Simulation summary

compound & symmetry & case & method & remark & number of unpaired electrons per defect of charge +1 & number of unpaired electrons per defect of charge 0 & number of unpaired electrons per defect of charge -1 \\
\hline
RbAgSe$_4$ & P2$_1$2$_1$2$_1$, no. 19 & Ag vacancy defect & r2SCAN+rVV10 with HSE06 band edges & From another starting structure this defect rearranged the whole cell, so a lower form exists, its energies are upper limits, and its levels may be wrong & 0.00 & 1 & 0.00 \\